## Ca<sub>2</sub>CeZrN<sub>4</sub> (P2/m)
DFT-r2SCAN results
electron mass (at 2° from [10−1]): 3.8 m_e
electron mass (across that direction): 0.37 m_e

## RbGaI<sub>2</sub> (R-3m)
r2SCAN+rVV10 results
electron mass (in the ab plane): 0.36 m_e
electron mass (along c): 1.9 m_e

## KPbScCl6 (P-31c)
r2SCAN+rVV10 results
electron mass (in the ab plane): 33 m_e

## NiAsO<sub>2</sub> (P1)
r2SCAN+U results
electron mass (along a): 0.79 m_e
electron mass (at 19° from the normal to the ab plane): 4.7 m_e
electron mass (at 22° from [1−1−1]): 13 m_e

## Y<sub>2</sub>BiRuO<sub>8</sub> (Cmmm)
DFT-r2SCAN results
electron mass (along a): 4.9 m_e
electron mass (along b): 4.9 m_e
electron mass (along c): 22 m_e

## Cd<sub>5</sub>TeS<sub>4</sub> (R3m)
r2SCAN+rVV10 results
electron mass (in the ab plane): 0.12 m_e
electron mass (along c): 0.15 m_e

## Ca2H3I (P-3m1)
DFT-r2SCAN results
electron mass (in the ab plane): 1.1 m_e
electron mass (along c): 0.46 m_e

## NaGeSe<sub>2</sub> (P2/m)
r2SCAN+rVV10 results
electron mass (along b): 0.13 m_e
electron mass (at 6° from the normal to the bc plane): 0.29 m_e
electron mass (at 6° from c): 0.43 m_e